Computed values

Crystal & Case & Theory & Remark & Mean bond length of oxygen with 4 cation neighbours on the negatively polarised face [angstrom] & Mean Bader charge on O atoms coordinated to 4 cations on the negatively poled surface [e] & avg. OH–cation bond length (OH bound to 1 cation, negative polar face) [angstrom] & Average net Bader charge of 1-fold cation-coordinated OH at the negative polar surface [e] \\
\hline
freestanding (001)-oriented Hf$_{0.5}$Zr$_{0.5}$O$_2$ thin film 6 cation layers thick, cut from the ferroelectric orthorhombic Pca2_1 phase & NH$_3$ coverage of 2 per 26 Å² on each side, polar axis along [001], Hf and Zr on alternating planes, faces identified by the as-cut polarization & r²SCAN+rVV10 & not checked against measurements; the film left that phase as it relaxed, and what it became depends on the search & 2.18 & -1.36 & 2.09 & -0.70 \\